[DFT (r2SCAN)] germanium-I, (P_Ge + Hᵢ) complex, at the measured lattice, charge 0, atom: Ge with 1 H at 1.60 Å, 3 Ge at 2.42 Å and 1 P at 3.11 Å, 1.6 Å from the defect: ground-state Bader charge of Ge = 0.28 e, Ge Bader charge variation ΔQ with respect to the perfect lattice = 0.28 e